Simulation summary

When BaSr7Ti8O24 (#221) is calculated with r²SCAN, the average volume per atom is 12.0 A^3/atom. When amorphous Nb0.8Si0.2O2.4 on 4H-SiC is calculated with dielectric-dependent PBE0 (remark: a learned potential made the glass), the calculated band gap of the dielectric is 5.70 eV. When monolayer ZrS2 on Ca2N is calculated with r2SCAN+rVV10 (remark: the sheet didn't stay whole), the Wad (unrelaxed) is 2.34 J/m2, the interlayer distance is 2.28 Å, the contact work function is 3.59 eV and the vacuum level with the sheet relative to that without it is 1.58 eV. When the interface of In0.75Al0.1875Ga0.0625As0.75Sb0.25 with InxGa1−xSb (x = 0.5), (001) orientation, at the in-plane lattice constant of GaSb is calculated with HSE06 + SOC, the CBO (In0.5Ga0.5Sb relative to In0.75Al0.1875Ga0.0625As0.75Sb0.25) is 0.512 eV, the VBO (In0.75Al0.1875Ga0.0625As0.75Sb0.25 relative to In0.5Ga0.5Sb) is -0.615 eV, the calculated band gap of In0.75Al0.1875Ga0.0625As0.75Sb0.25 is 0.431 eV and the calculated band gap of In0.5Ga0.5Sb is 0.328 eV. We ran r2SCAN+rVV10 on P63/mmc MoTe2(0001) on I41/a BaAu2O4(100) and found that its interface separation energy is 0.869 J/m2, its minimum atom–atom distance between film and substrate is 2.00 Å and its interface dipole Δ is -0.115 eV. When Pnma BaSi2O5(100) on P42/n Ag4SiO4(101) is calculated with r2SCAN+rVV10 with HSE06 band edges, the VBO (BaSi2O5 relative to Ag4SiO4) is -1.91 eV and the CBO (BaSi2O5 relative to Ag4SiO4) is 2.97 eV. When a film of tetragonal AlInAs2(100) [zincblende (110)] on rhombohedral Ge4As2Te7(0001) is calculated with r2SCAN+rVV10 with HSE06 band edges, the VBO (AlInAs2 relative to Ge4As2Te7) is -0.550 eV and the CBO (AlInAs2 relative to Ge4As2Te7) is 0.683 eV. We ran r²SCAN on Ba3Sb2O8 (R-3m) and found that its crystallographic density Dx is 5.70 g cm⁻³, its decomposition energy ΔEd (compound minus competing phases) is 60 meV per atom and its cohesive energy is 4.94 eV atom⁻¹. We ran r2SCAN+rVV10 with HSE06 band edges on a MgBr2/PbBi2Te4 heterobilayer (remark: this method failed a lab check: barrier for holes) and found that its VBO (PbBi2Te4 relative to MgBr2) is 2.55 eV. We ran r2SCAN+rVV10 with HSE06 band edges on cubic TiN(100) on a monoclinic HgCdO2(100) substrate (remark: this method failed a lab check: a barrier's change between two metals on one substrate) and found that its electron Schottky barrier is -0.0228 eV and its hole Schottky barrier is 1.87 eV. When cubic NbN(100) on a tetragonal Ba3In2O6(001) substrate is calculated with r2SCAN+rVV10 with HSE06 band edges (remark: this method failed a lab check: a barrier's change between two metals on one substrate), the electron Schottky barrier is -0.566 eV and the hole Schottky barrier is 2.68 eV. When trigonal La2O2Se(0001)/cubic HfO2(110), coincidence cell 2 is calculated with r2SCAN+rVV10, the interface separation energy is 2.09 J/m2, the minimum atom–atom distance between film and substrate is 2.08 Å and the interface dipole Δ is -0.613 eV. When Pnma Sr3SiO(010) on Fm-3m MgS(100) is calculated with r2SCAN+rVV10 with HSE06 band edges, the VBO (Sr3SiO relative to MgS) is 3.37 eV and the CBO (Sr3SiO relative to MgS) is 0.215 eV. We ran r²SCAN on LiNb2O5 (Cmcm) and found that its magnetization M is 0.00 Bohr magnetons per atom. We ran r2SCAN+rVV10 on B2 SmRh(110)/cubic CaO(100), coincidence cell 2 (remark: this method failed a lab check: work of separation) and found that its interface separation energy is 1.18 J/m2. When F-43m InAs(110) on Fm-3m BaF2(110), fit 3 is calculated with r2SCAN+rVV10 with HSE06 band edges, the VBO (InAs relative to BaF2) is 5.19 eV and the CBO (InAs relative to BaF2) is -3.36 eV. We ran HSE06 with r2SCAN's spin-orbit shift on a ZrSe2/WTeS heterobilayer and found that its calculated band gap of WTeS is 1.65 eV and its calculated band gap of ZrSe2 is 1.08 eV. When face-centered cubic Pt(100)/D019 Ti3Al(10-10), coincidence cell 4 is calculated with r2SCAN+rVV10, the interface separation energy is 6.33 J/m2, the minimum atom–atom distance between film and substrate is 2.46 Å and the work function difference (Pt minus Ti3Al) is 2.28 eV. When the interface of Ge1−xSnx (x = 0.125) with Si0.21875Ge0.6875Sn0.09375, (001) orientation, at the in-plane lattice constant of Ge0.9Sn0.1 is calculated with HSE06 + SOC, the CBO (Si0.21875Ge0.6875Sn0.09375 relative to Ge0.875Sn0.125) is 0.227 eV, the VBO (Ge0.875Sn0.125 relative to Si0.21875Ge0.6875Sn0.09375) is 0.147 eV, the calculated band gap of Ge0.875Sn0.125 is 0.280 eV and the calculated band gap of Si0.21875Ge0.6875Sn0.09375 is 0.655 eV. When the interface of AlxGa1−xSb (x = 0.5) with In0.3125Al0.6875As0.8125Sb0.1875, (001) orientation, at the in-plane lattice constant of In0.9375Al0.0625As is calculated with HSE06 + SOC, the CBO (In0.3125Al0.6875As0.8125Sb0.1875 relative to Al0.5Ga0.5Sb) is -0.436 eV, the VBO (Al0.5Ga0.5Sb relative to In0.3125Al0.6875As0.8125Sb0.1875) is 0.467 eV, the calculated band gap of Al0.5Ga0.5Sb is 1.17 eV and the calculated band gap of In0.3125Al0.6875As0.8125Sb0.1875 is 1.20 eV. We ran HSE06 + SOC on the interface of InxAl1−xN (x = 0.125) with AlxGa1−xN (x = 0.75), (0001) orientation, at the in-plane lattice constant of Al0.3125Ga0.6875N (remark: this method failed a lab check: barrier for holes) and found that its VBO (In0.125Al0.875N relative to Al0.75Ga0.25N) is 0.0109 eV. We ran r2SCAN+rVV10 with HSE06 band edges on Fm-3m Ag(110) on Pnma SrGd2O4(001) (remark: this method failed a lab check: a barrier's change between two metals on one substrate; 4f levels left out) and found that its electron Schottky barrier is 2.18 eV and its hole Schottky barrier is 2.91 eV. When Pm-3m HoMg(110) on R-3m BaGeF6(11-20) is calculated with r2SCAN+rVV10 with HSE06 band edges (remark: this method failed a lab check: a barrier's change between two metals on one substrate; 4f levels left out), the electron Schottky barrier is 1.13 eV and the hole Schottky barrier is 7.43 eV. We ran r²SCAN on an a-Si0.7Ba0.3O1.7/GaN stack (remark: a learned potential made the glass) and found that its density of the dielectric is 3.33 g cm⁻³ and its insulator ε∞ is 2.45.